Calculations on orthorhombic Bi2O5Ti [Cmc2_1] with r2SCAN meta-GGA yield a volumetric mass density of 7.30 g/cm³, a signed distance to the hull of all other phases (positive above) of 13 meV atom⁻¹ and an atomisation energy per atom of 4.98 eV atom⁻¹.
With r2SCAN meta-GGA, we obtain for YNiSb [F-43m] a volumetric mass density of 7.05 g/cm³, a signed distance to the hull of all other phases (positive above) of -57 meV atom⁻¹ and an atomisation energy per atom of 4.76 eV atom⁻¹.
Calculations on orthorhombic CdCl4Na2 [Pbam] with r²SCAN+rVV10 yield a volumetric mass density of 3.10 g/cm³, a signed distance to the hull of all other phases (positive above) of 3 meV atom⁻¹ and an atomisation energy per atom of 3.10 eV atom⁻¹.
Calculations on tetragonal ZnZr2 [I4/mmm] with r2SCAN meta-GGA yield a volumetric mass density of 6.72 g/cm³, a signed distance to the hull of all other phases (positive above) of 18 meV atom⁻¹, an atomisation energy per atom of 4.48 eV atom⁻¹ and a DOS at EF of 0.945 per eV per atom.
With r2SCAN meta-GGA, we obtain for tetragonal CePt3Si [P4mm] a volumetric mass density of 13.64 g/cm³, a signed distance to the hull of all other phases (positive above) of -59 meV atom⁻¹, an atomisation energy per atom of 6.29 eV atom⁻¹ and a DOS at EF of 0.83 per eV per atom.
With r2SCAN meta-GGA, we obtain for orthorhombic BiFNb2O6 [Imma] a volumetric mass density of 5.91 g/cm³ and an atomisation energy per atom of 5.82 eV atom⁻¹.
Calculations on monoclinic I8In2Sr [C2/m] with r²SCAN+rVV10 yield a volumetric mass density of 4.46 g/cm³, a signed distance to the hull of all other phases (positive above) of 33 meV atom⁻¹ and an atomisation energy per atom of 2.66 eV atom⁻¹.
With r²SCAN+rVV10, we obtain for tetragonal Cd4S5Zn [I-4] a volumetric mass density of 4.72 g/cm³, a signed distance to the hull of all other phases (positive above) of 6 meV atom⁻¹ and an atomisation energy per atom of 3.06 eV atom⁻¹.